Simulation summary

Task: estimate the r2SCAN+U+rVV10 result for MnCeBr6 (P-31m, #162).
Answer: shear modulus 5.7 GPa, Young's modulus 14.9 GPa, Poisson ratio 0.31, density 4.27 g/cm³, hydrostatic bulk modulus 11.7 GPa and universal anisotropy index 7.0

Q: What does r2SCAN meta-GGA give for Al6Mn6Sc (Imm2, #44)?
A: The elastic constant (C11) is 250 GPa, the elastic constant (C12) is 23.3 GPa, the elastic constant (C13) is 26.2 GPa, the elastic constant (C22) is 209 GPa, the elastic constant (C23) is 43.0 GPa and the elastic constant (C33) is 182 GPa.

Q: What does r2SCAN+U shifted to the HSE06 gap give for CrSr2F6 (P42/mnm, #136)?
A: The onset of direct absorption at 1 per μm is 6.09 eV, the calculated onset above band gap is 2.82 eV, the onset of direct absorption at 10 per μm is 8.56 eV, the direct absorption at 589 nm is 0.00 per μm and the efficiency of an ideal solar cell 0.5 μm thick by direct absorption is 0.4 %.

Q: What does r2SCAN meta-GGA give for Sn3IrRh2Y3 (P-62m, #189)?
A: The density is 8.93 g/cm³.

Q: What does r2SCAN+rVV10 give for TlPaS3 (R-3)?
A: The elastic constant (C11) is 66.8 GPa, the elastic constant (C12) is 47.6 GPa, the elastic constant (C13) is 22.1 GPa, the elastic constant (C33) is 23.1 GPa, the elastic constant (C44) is 9.0 GPa and the elastic constant (C14) is -1.2 GPa.

Task: estimate the r2SCAN meta-GGA result for Nb8SrO14 (Pbam, #55).
Answer: gap slope with pressure 6.2 meV/GPa, calculated gap slope with log volume -1.16 eV, calculated least direct gap slope with log volume -1.46 eV and hydrostatic bulk modulus 186 GPa

Q: What does r2SCAN meta-GGA give for In4PtPd3Sr2 (P-4m2, #115)?
A: The width of hyperbolic range is 0.00 eV and the mean interband ε2 from 800 to 2500 nm is 39.

Q: What does r2SCAN meta-GGA give for Fe2IrPt5 (Pbam)?
A: The largest spin moment within a sphere is 3.56 μB and the best other order less best altermagnet is -52 meV per magnetic atom.

Task: estimate the r2SCAN meta-GGA result for Ba2NH (R-3m, #166).
Answer: distance to the next valence band 0.19 eV

Q: What does r2SCAN+rVV10 give for PaPbCsS4 (Imma, #74)?
A: The nearest neighbours (Pa–S) is 2.57 Å, the nearest neighbours (Pb–S) is 2.95 Å and the nearest neighbours (Cs–S) is 3.28 Å.

Task: estimate the r2SCAN meta-GGA result for Hf6NiIr5 (Immm).
Answer: resistivity times mean free path along worst axis 21.6 ×10⁻¹⁶ Ω m²

Q: What does r2SCAN+rVV10 give for GaBr2F (Pnna, #52)?
A: The formation energy is -1.53 eV per atom.

Q: What does r2SCAN+rVV10 shifted to the HSE06 gap give for BaHfSe2S (P4/mmm)?
A: The refractive index at 589 nm (across c) is 3.56 and the refractive index at 589 nm (along c) is 3.63.

Q: What does r2SCAN meta-GGA give for NaCaBe2B2O6F (Cc, #9)?
A: The mean Bader basin volume (Na) is 8.7 Å³, the mean Bader basin volume (Ca) is 11.5 Å³, the mean Bader basin volume (Be) is 1.3 Å³, the mean Bader basin volume (B) is 1.6 Å³, the mean Bader basin volume (O) is 15.2 Å³ and the mean Bader basin volume (F) is 13.6 Å³.

Task: estimate the r2SCAN meta-GGA result for RhLaSb (Pnma, #62).
Answer: formation energy -1.10 eV per atom

Task: estimate the r2SCAN+rVV10 result for Nd2B6O10(OH)4·H2O (C2/c, #15).
Answer: mean Bader basin volume (Nd) 16.4 Å³, mean Bader basin volume (H) 1.5 Å³, mean Bader basin volume (B) 1.3 Å³ and mean Bader basin volume (O) 14.7 Å³